hematophanite-type Pb$_4$Fe$_3$O$_8$Br by r2SCAN+U → Pb 6s orbital occupancy per atom 1.9, Pb 6s-band center vs. VBM (occupied states) -6.18 eV, Pb 6p orbital occupancy per atom 1.0, Pb 6p-band center vs. VBM (occupied states) -3.29 eV, Fe 3d orbital occupancy per atom 5.7, Fe 3d-band center vs. VBM (occupied states) -5.78 eV
BaFeP [P4/nmm] by r2SCAN+rVV10 → density of states at the Fermi level 0.59 per eV per atom
Sc$_4$CoRh$_2$ [R$\bar{3}$m] by r2SCAN + spin-orbit coupling → magnetic anisotropy energy density 0.13 MJ/m³, anisotropy energy E$_{ani}$ 0.10 meV per magnetic atom
BaTiGeO$_5$ [C2/c] by r2SCAN meta-GGA (remark: elastically unstable) → crystallographic density D$_x$ 5.15 g cm⁻³
Y$_4$SnTe$_2$Se [P2/m] by r2SCAN+rVV10 → bare conduction-electron plasma energy E$_p$ 3.66 eV, minimum principal-axis bare plasma energy ħω_p,min 3.18 eV, lowest plasmon frequency 15.76 eV, total solar absorptance of an opaque surface 59 %, luminous transmittance of a 10 nm thick film 47 %, spectral extent of optical hyperbolicity 0.00 eV
Ba$_2$SnGe$_2$ [Cmmm] by r2SCAN meta-GGA → bare conduction-electron plasma energy E$_p$ 3.58 eV, minimum principal-axis bare plasma energy ħω_p,min 3.10 eV, lowest plasmon frequency 11.23 eV, total solar absorptance of an opaque surface 52 %, luminous transmittance of a 10 nm thick film 37 %, spectral extent of optical hyperbolicity 0.00 eV
La$_2$PdRhO$_6$ [C2/m] by r2SCAN meta-GGA → mean atoms-in-molecules (AIM) basin volume for La 18.0 Å³, mean atoms-in-molecules (AIM) basin volume for Pd 15.7 Å³, mean atoms-in-molecules (AIM) basin volume for Rh 11.2 Å³, mean atoms-in-molecules (AIM) basin volume for O 11.8 Å³
Ce2C2Cl [C2/c] by r2SCAN meta-GGA → PDOS(E$_F$) of cerium 5d orbitals per eV per atom of Ce 0.13, PDOS(E$_F$) of cerium 4f orbitals per eV per atom of Ce 0.99, PDOS(E$_F$) of carbon 2p orbitals per eV per atom of C 0.078, PDOS(E$_F$) of chlorine 3p orbitals per eV per atom of Cl 0.011
Rb$_3$Ce$_2$NdS$_6$ [C2/m] by r2SCAN+rVV10 → mean net atomic charge of Rb from Bader analysis 0.80 e, mean net atomic charge of Ce from Bader analysis 1.89 e, mean net atomic charge of Nd from Bader analysis 1.96 e, mean net atomic charge of S from Bader analysis -1.36 e
YPtSn$_2$ [Cmcm] by r2SCAN meta-GGA → ρλ product along the least favorable axis 50.6 ×10⁻¹⁶ Ω m²
ScMnRuSi$_2$ [I$\bar{4}$m2] by r2SCAN meta-GGA → ρλ product along the least favorable axis 19.8 ×10⁻¹⁶ Ω m², degree of spin polarization of the current 39 %
La5Mg4Zn4 [I4/m] by r2SCAN meta-GGA → B$_0$ 42 GPa
CaPt$_5$Ga$_2$ [Immm] by r2SCAN meta-GGA → mean net atomic charge of Ca from Bader analysis 1.48 e, mean net atomic charge of Pt from Bader analysis -0.59 e, mean net atomic charge of Ga from Bader analysis 0.74 e
CaPd$_6$Au$_2$ [P4$_2$/mnm] by r2SCAN meta-GGA → shortest Pd–Pd bond length 2.76 Å, first-neighbor distance r(Pd–Au) 2.78 Å, first-neighbor distance r(Ca–Pd) 2.87 Å
TiP$_2$S$_6$ [R3] by r2SCAN + spin-orbit coupling → valence-band spin splitting 9 meV, conduction-band spin splitting 14 meV
ZnMnCr$_4$Se$_8$ [F$\bar{4}$3m] by r2SCAN meta-GGA → site-averaged Mn spin moment (incl. induced contributions) 5 μB, site-averaged Cr spin moment (incl. induced contributions) 3 μB
EuZn$_2$Si$_2$O$_7$ [Cmcm] by r2SCAN meta-GGA → unscreened plasma frequency 0.42 eV, root-mean-square Fermi velocity 1.27 ×10⁵ m/s, product of resistivity and mean free path 669 ×10⁻¹⁶ Ω m², smallest principal plasma frequency 0.41 eV, Drude plasma energy (maximum over directions) 0.42 eV, product of bulk resistivity and mean free path (ρ$_{0λ}$) along the optimal axis 588 ×10⁻¹⁶ Ω m²
AlTi$_2$O$_4$ [I$\bar{4}$] by r2SCAN+U → net magnetization 0.00 Bohr magnetons per atom
Hf4NiAs [I422] by r2SCAN meta-GGA → bare conduction-electron plasma energy E$_p$ 2.88 eV, minimum principal-axis bare plasma energy ħω_p,min 2.55 eV, lowest plasmon frequency 18.85 eV, plasmonic quality factor −ε$_1$/ε$_2$ at 633 nm 0.06, total solar absorptance of an opaque surface 42 %, luminous transmittance of a 10 nm thick film 29 %
TeAt$_3$ [C2/m] by r2SCAN+rVV10 → volume per atom 46.4 A^3/atom
CaAgZnSn2 [I-4m2] by r2SCAN meta-GGA → interband imaginary permittivity ε″ at 0.5 eV 8.8, interband imaginary permittivity ε″ at 0.75 eV 10, interband imaginary permittivity ε″ at 1 eV 15, interband imaginary permittivity ε″ at 1.25 eV 27, interband imaginary permittivity ε″ at 1.5 eV 25, interband imaginary permittivity ε″ at 2 eV 16
Cu$_2$PdSn [Pmmn] by r2SCAN meta-GGA → 450 nm reflectance 44 %, 550 nm reflectance 42 %, 633 nm reflectance 70 %, 650 nm reflectance 74 %
Y$_2$NiRuZn [Imm2] by r2SCAN meta-GGA → Y 4d orbital occupancy per atom 2.1, band center ε_4d − E$_F$ of occupied Y states -2.21 eV, Ni 3d orbital occupancy per atom 8.9, band center ε_3d − E$_F$ of occupied Ni states -1.87 eV, Ru 4d orbital occupancy per atom 7.7, band center ε_4d − E$_F$ of occupied Ru states -1.96 eV
Y$_4$Al$_5$Si$_6$ [Cmc2$_1$] by r2SCAN meta-GGA → enthalpy of formation -0.46 eV/atom